{"compound": "Ga₄As₂PBi", "space_group": "P4̄2m", "method": "DFT-r2SCAN", "formation energy referenced to the P4̄3m phases of Ga₄As₃Bi and Ga₄P₃Bi [meV atom⁻¹]": 3.048}
{"compound": "Nb₆WPd", "space_group": "I4/mmm", "system": "(100) facet, t_film = 9.2 Å", "method": "DFT-r2SCAN", "average nearest-neighbour interatomic distance [angstrom]": 2.724, "geometric slab thickness excluding atomic radii [angstrom]": 6.919, "shortest nearest-neighbor distance [angstrom]": 2.646}
{"compound": "ZrPd₆Sb", "space_group": "P4/mmm", "method": "DFT-r2SCAN", "mean atomic volume [Å³/atom]": 16.1}
{"compound": "Y₃MoC₃", "space_group": "Cmcm", "system": "neutral antisite Mo on the Y sublattice (site 1 of 2), 28-site supercell", "method": "DFT-HSE06", "density of states N(E) averaged over approximately E_F ± 0.4 eV [states/eV per atom]": 0.245}
{"compound": "TiCu₃O₄", "space_group": "Cm", "system": "(010) facet, t_film = 7.3 Å", "method": "MACE-MPA-0 (machine-learned potential)", "specific surface energy [J m⁻²]": 0.47}
{"compound": "SiS₂", "space_group": "C2", "method": "DFT (LDA)", "calculated largest E_g near the Fermi energy [eV]": 2.273, "calculated E_gap (HOMO-LUMO) [eV]": 2.273}
{"compound": "LiBa₃Nb₂O₉", "space_group": "P3̄m1", "method": "DFT-HSE06", "density of states N(E) averaged over approximately E_F ± 0.4 eV [states/eV per atom]": 0.504}
{"compound": "Hf₃ZrC₂Te₂", "space_group": "P3m1", "system": "neutral N interstitial, 32-site supercell", "method": "SCAN", "density of states N(E) averaged over approximately E_F ± 0.4 eV [states/eV per atom]": 0.249}
{"compound": "Hg₃ZnS₂Se₂", "space_group": "Cmm2", "system": "Cu replacing Zn, 1 of 4 replaced", "method": "r2SCAN+D3(BJ)-ATM+SOC", "remark": "doubtful: it includes the strain energy of another functional's geometry", "substitutional energy [eV]": 1.55}
{"compound": "Ba2NiZn", "space_group": "R3m", "method": "WC", "density of states N(E) averaged over approximately E_F ± 0.2 eV [states/eV per atom]": 0.630, "mean Fermi speed [10⁵ m/s]": 3.581, "elastic stiffness coefficient c11 [GPa]": 49.20, "elastic stiffness coefficient c12 [GPa]": 28.94, "elastic stiffness coefficient c13 [GPa]": 11.44, "elastic stiffness coefficient c33 [GPa]": 31.96}
{"compound": "BaHAt", "space_group": "P4/nmm", "method": "DFT-PBEsol", "electron effective mass m* [mₑ]": 0.46}
{"compound": "Mo₂S₂SeTe", "space_group": "Pm", "system": "2D form, 3-layer", "method": "r2SCAN+D3(BJ)", "cleavage energy [J m⁻²]": 0.50}
{"compound": "Mg₃Zn₅Se₄Te₄", "space_group": "Pm", "method": "DFT-HSE06", "calculated largest E_g near the Fermi energy [eV]": 2.048, "calculated E_gap (HOMO-LUMO) [eV]": 2.048}
{"compound": "Sr₂CaPd₄In₃", "space_group": "P4̄m2", "system": "neutral In-site vacancy (5-fold site), pure-element reservoirs, 30-atom supercell", "method": "OFR2", "remark": "doubtful: it includes the strain energy of another functional's geometry", "E_form [eV]": 1.66}
{"compound": "TaMo₃S₄Se₄", "space_group": "Pm", "system": "2D form, 1L nanosheet", "method": "r2SCAN+D3(BJ)", "average nearest-neighbour interatomic distance [angstrom]": 2.447, "geometric thickness (center to center of the outermost atoms) [angstrom]": 3.491, "unit-cell edge length a [angstrom]": 3.290, "b lattice parameter [angstrom]": 11.37}
{"compound": "Ca5H5BrCl9", "space_group": "P1", "system": "middle pair", "method": "DFT-PBEsol", "calculated largest E_g near the Fermi energy [eV]": 5.446, "calculated E_gap (HOMO-LUMO) [eV]": 5.446}